Computed values

Task: estimate the PBEsol result for Ni on the Si site (site 8 of 8) in ordered Hf$_{1.5}$Ti$_{1.5}$WSi$_{4}$ in Pm (1 in 16) (remark: doubtful: the cell may not be fully relaxed).
Answer: ΔE$_{sub}$ 0.21 eV

Q: What does r2SCAN+rVV10 give for Cr on the vanadium site (9-fold site) in V$_{3}$Al in P4/mmm (1 in 24)?
A: The ΔE$_{sub}$ is 0.64 eV.

Task: estimate the SCAN+rVV10 result for Ca substituting for Sr in SrY2O4 in Cmcm (1 in 4) (remark: doubtful: it includes the strain energy of another functional's geometry).
Answer: ΔE$_{sub}$ -0.06 eV

Q: What does r2SCAN give for H on the C site (4-fold site) in Al$_{6}$C$_{3}$N$_{2}$ in R$\bar{3}$m (1 in 9) (remark: doubtful)?
A: The ΔE$_{sub}$ is 2.51 eV.

Q: What does PET-MAD-S 1.6 (machine-learned potential) give for Ba on the Sr site in SrYGa$_{4}$ in I$\bar{4}$m2 (1 in 5)?
A: The ΔE$_{sub}$ is 0.36 eV.

Task: estimate the HSE06 result for Cl on the S site (site 1 of 3) in Ti$_{4}$PdS$_{8}$ in C2/m (1 in 16) (remark: doubtful: it includes the strain energy of another functional's geometry).
Answer: ΔE$_{sub}$ -0.26 eV

Q: What does r2SCAN+SOC give for Bi on the Y site in Y$_{2}$Pd$_{9}$Te in P4/mmm (1 in 4) (remark: doubtful: it includes the strain energy of another functional's geometry)?
A: The ΔE$_{sub}$ is 2.90 eV.

Q: What does rev-vdW-DF2 give for Ga on the Pd site in PdNb$_{2}$S$_{4}$Se$_{2}$ in C2/m (1 in 5) (remark: doubtful: it includes the strain energy of another functional's geometry)?
A: The ΔE$_{sub}$ is 0.35 eV.

Q: What does PBEsol give for Cu on the Au site (11-fold site) in Au$_{2}$Zn$_{3}$Sn$_{2}$ in P6$_{3}$/mmc (1 in 12)?
A: The ΔE$_{sub}$ is 0.42 eV.

Task: estimate the MACE-MPA-0 (machine-learned potential) result for Rh on the In site in 3R-CuInO$_{2}$ (1 in 7).
Answer: ΔE$_{sub}$ 2.29 eV

Q: What does r2SCAN give for Ca on the Sr site in SrMg$_{5}$ in P6/mmm (1 in 12)?
A: The ΔE$_{sub}$ is 0.20 eV.

Q: What does PBEsol give for Li on the Pt site in fluorite-type PtAl$_{2}$ in Fm$\bar{3}$m (1 in 16) (remark: doubtful)?
A: The ΔE$_{sub}$ is 3.28 eV.

Task: estimate the GAM result for Ru on the Ge site in ZnGeO$_{3}$ in Pnma (1 in 8) (remark: doubtful: it includes the strain energy of another functional's geometry).
Answer: ΔE$_{sub}$ 2.75 eV

Task: estimate the r2SCAN result for Hf substituting for Y in MgYSc4 in P4/mmm (1 in 4).
Answer: ΔE$_{sub}$ 0.30 eV

Q: What does rev-vdW-DF2 give for Sb substituting for Se (next to 3 Mo) in WMoS2Se2 in P3m1 (1 in 8)?
A: The ΔE$_{sub}$ is 1.93 eV.

Task: estimate the r2SCAN result for Nb on the Zn site in ilmenite-type ZnSnO$_{3}$ in R$\bar{3}$ (1 in 8).
Answer: ΔE$_{sub}$ 0.03 eV